Task: estimate the HSE06-D3//r²SCAN+rVV10 result for acetic acid adsorbed on Si0.5Ge0.5(100)-(2×1), with one H on each dimer atom (coverage 0.82 per nm², reacted: C2H5O2 (with H from the surface, on Si)) (remark: not checked against measurements; one random arrangement of the alloy; other products may be lower).
Answer: reactive chemisorption energy, gas-phase reference (negative = exothermic) -1.13 eV

Q: What does rev-vdW-DF2//r²SCAN+rVV10 give for adsorbed F₂ on a fluorinated monoclinic HfO₂ (1̄11) surface carrying 18.3 F atoms per nm² (coverage 0.76 per nm², reacted: split into 2 × F (on Hf), 1 F-F bond opened) (remark: not checked against measurements; the surface is metastable, as it has a lower form; other products may be lower)?
A: The reactive chemisorption energy, gas-phase reference (negative = exothermic) is -3.35 eV.

Q: What does ωB97M-V//r²SCAN+rVV10 give for TiCl4 adsorbed on bare bixbyite Y2O3(111) (coverage 0.52 per nm², reacted: split into TiCl3 (on O) and Cl (on Y), 1 Ti-Cl bond opened) (remark: not checked against measurements; other products may be lower)?
A: The reactive chemisorption energy, gas-phase reference (negative = exothermic) is -4.09 eV.

Q: What does r²SCAN+rVV10 give for SiH₂Cl₂ on C-type (bixbyite) In₂O₃(111) after fluorination to 3.4 bridging F per square nanometre (coverage 0.56 per nm², reacted: split into SiH2Cl (on O) and Cl (on In), 1 Si-Cl bond opened) (remark: not checked against measurements; other products may be lower)?
A: The reactive chemisorption energy, gas-phase reference (negative = exothermic) is -1.82 eV.

Q: What does RPBE-D3//r²SCAN+rVV10 give for AlEt3 adsorbed on bare Cu2O(111) (coverage 0.81 per nm², reacted: split into AlC4H10 (on Cu and O) and C2H5O (with O from the surface, unbound), 1 Al-C bond opened) (remark: not checked against measurements; counts from the monomer, though the vapour can be largely dimers; the surface is metastable, as it has a lower form; other products may be lower)?
A: The reactive chemisorption energy, gas-phase reference (negative = exothermic) is -4.50 eV.

Task: estimate the r²SCAN+rVV10 result for XeF2 adsorbed on Si(100)-(2×1), with one H on each dimer atom (coverage 0.85 per nm², reacted: split into Xe (unbound) and 2 × F (on Si), 2 Xe-F bonds opened) (remark: not checked against measurements; other products may be lower).
Answer: reactive chemisorption energy, gas-phase reference (negative = exothermic) -6.60 eV

Q: What does vdW-DF2 give for O₂ on the clean Ti-terminated TiN(111) surface (coverage 1.08 per nm², reacted: split into 2 × O (on Ti), 1 O-O bond opened) (remark: the same calculation in r2SCAN+rVV10 missed its lab check)?
A: The reactive chemisorption energy, gas-phase reference (negative = exothermic) is -11.69 eV.

Q: What does HSE06-D3//r²SCAN+rVV10 give for NH3 adsorbed on hydroxylated α-Al2O3(0001), with 5.1 terminal OH and 5.1 bridging OH per nm² (coverage 0.73 per nm², reacted: NH4 (with H from the surface, unbound)) (remark: not checked against measurements; other products may be lower)?
A: The reactive chemisorption energy, gas-phase reference (negative = exothermic) is -1.85 eV.

Q: What does HSE06-D3//r²SCAN+rVV10 give for ZrCp(NMe2)3 adsorbed on dried amorphous SiO2, with strained, exposed Si and 1.4 free OH per nm² (coverage 0.69 per nm², reacted: split into ZrC9H17N2 (on O) and C2H6N (on Si), 1 Zr-N bond opened) (remark: the same calculation in r2SCAN+rVV10 missed its lab check; one small patch, and a learned potential made the glass; the surface is metastable, as it has a lower form; other products may be lower)?
A: The reactive chemisorption energy, gas-phase reference (negative = exothermic) is -4.15 eV.

Task: estimate the RPBE result for HBr adsorbed on Mo(110), with half a layer of O in threefold hollows (2×1) (coverage 0.89 per nm², reacted: split into Br (on Mo) and H (on Mo), 1 Br-H bond opened) (remark: not checked against measurements).
Answer: reactive chemisorption energy, gas-phase reference (negative = exothermic) -1.37 eV

Q: What does rev-vdW-DF2 give for NF3 adsorbed on Ru(0001), with a quarter layer of O in hcp hollows (2×2) (coverage 0.99 per nm², reacted: split into NF (on Ru) and 2 × F (on Ru), 2 F-N bonds opened) (remark: not checked against measurements; other products may be lower)?
A: The reactive chemisorption energy, gas-phase reference (negative = exothermic) is -5.26 eV.

Q: What does r²SCAN+rVV10 give for trisilylamine adsorbed on bare θ-TaN(0001), ending in Ta (coverage 1.12 per nm², reacted: split into Si3NH7 (on Ta) and 2 × H (on Ta), 2 Si-H bonds opened) (remark: this method missed its lab check; the surface is metastable, as it has a lower form; other products may be lower)?
A: The reactive chemisorption energy, gas-phase reference (negative = exothermic) is -9.82 eV.

Q: What does vdW-DF2 give for O₃ on Ir(111) precovered with 0.25 ML O in fcc sites, (2×2) cell (coverage 0.98 per nm², reacted: split into O2 (on Ir) and O (on Ir), 1 O-O bond opened) (remark: not checked against measurements; other products may be lower)?
A: The reactive chemisorption energy, gas-phase reference (negative = exothermic) is -3.78 eV.

Task: estimate the rev-vdW-DF2//r²SCAN+rVV10 result for HF adsorbed on AlN(10-10), with one NH2 on each top Al and one H on each top N (coverage 1.08 per nm², reacted: split into F (unbound) and H (on N), 1 F-H bond opened) (remark: not checked against measurements).
Answer: reactive chemisorption energy, gas-phase reference (negative = exothermic) -1.05 eV

Q: What does r²SCAN+rVV10 give for Br2 adsorbed on bare NiSi(010), in the setting Pnma, whose b is the shortest axis (coverage 0.89 per nm², reacted: split into 2 × Br (on Si), 1 Br-Br bond opened) (remark: not checked against measurements; the thin slab distorts; the surface is metastable, as it has a lower form)?
A: The reactive chemisorption energy, gas-phase reference (negative = exothermic) is -4.47 eV.

Q: What does ωB97M-V//r²SCAN+rVV10 give for GeH₄(ads) on bare β-phase Ga₂O₃(010) (coverage 0.73 per nm², reacted: split into GeH3 (on O) and H (on Ga), 1 Ge-H bond opened) (remark: not checked against measurements; the surface is metastable, as it has a lower form; other products may be lower)?
A: The reactive chemisorption energy, gas-phase reference (negative = exothermic) is -1.83 eV.

Q: What does RPBE-D3//r²SCAN+rVV10 give for adsorbed O₃ on clean GaAs(110) (coverage 0.74 per nm², reacted: split into O2 (on As and Ga) and O (on Ga), 1 O-O bond opened) (remark: the same calculation in r2SCAN+rVV10 missed its lab check; other products may be lower)?
A: The reactive chemisorption energy, gas-phase reference (negative = exothermic) is -4.17 eV.

Q: What does vdW-DF2 give for Mo(NMe2)4 adsorbed on bare RuO2(110) (coverage 0.85 per nm², reacted: split into MoC6H18N3 (on O and Ru) and C2H6N (on Ru), 1 Mo-N and 1 C-H bonds opened and 1 N-H bond formed) (remark: the same calculation in r2SCAN+rVV10 missed its lab check; other products may be lower)?
A: The reactive chemisorption energy, gas-phase reference (negative = exothermic) is -4.62 eV.

Task: estimate the HSE06-D3//r²SCAN+rVV10 result for H₂O adsorbed on amorphous Si₃N₄ with 4.3 F and 4.3 NH per nm² (coverage 0.86 per nm², reacted: split into OH (on Si) and H (on N), 1 O-H bond opened) (remark: not checked against measurements; one small patch, and a learned potential made the glass; the surface is metastable, as it has a lower form; other products may be lower).
Answer: reactive chemisorption energy, gas-phase reference (negative = exothermic) -1.58 eV

Q: What does ωB97M-V//r²SCAN+rVV10 give for adsorbed F₂ on hydroxylated anatase-TiO₂(001), 4.7 terminal OH/nm² (coverage 0.78 per nm², reacted: split into 2 × F (on Ti), 1 F-F bond opened) (remark: not checked against measurements; the real surface's reconstruction is left out; other products may be lower)?
A: The reactive chemisorption energy, gas-phase reference (negative = exothermic) is -2.15 eV.

Q: What does RPBE give for H2S adsorbed on bare Ni(111) (coverage 1.20 per nm², reacted: split into S (on Ni) and 2 × H (on Ni), 2 S-H bonds opened) (remark: the same calculation in r2SCAN+rVV10 missed its lab check; other products may be lower)?
A: The reactive chemisorption energy, gas-phase reference (negative = exothermic) is -2.25 eV.

Q: What does r²SCAN+rVV10 give for SiH₂Cl₂(ads) on surface-fluorinated wurtzite-structure ZnO(101̄0) with 11.9 F per 100 Å² (coverage 0.75 per nm², reacted: split into SiH2FCl (with F from the surface, unbound) and Cl (on Zn), 1 Si-Cl bond opened) (remark: not checked against measurements; the surface is metastable, as it has a lower form; other products may be lower)?
A: The reactive chemisorption energy, gas-phase reference (negative = exothermic) is -1.51 eV.

Task: estimate the r²SCAN+rVV10 result for TiCl₄ adsorbed on the clean Si-Co-Si-terminated CoSi₂(111) surface (coverage 0.91 per nm², reacted: split into TiCl3 (on Co and Si) and Cl (on Co and Si), 1 Ti-Cl bond opened) (remark: not checked against measurements; other products may be lower).
Answer: reactive chemisorption energy, gas-phase reference (negative = exothermic) -1.55 eV

Q: What does r²SCAN+rVV10 give for MgCp2 adsorbed on bare amorphous InGaZnO4 (coverage 0.86 per nm², reacted: split into MgC5H5 (on O and Zn) and C5H5 (on In), 5 Mg-C bonds opened) (remark: not checked against measurements; one small patch, and a learned potential made the glass; other products may be lower)?
A: The reactive chemisorption energy, gas-phase reference (negative = exothermic) is -3.21 eV.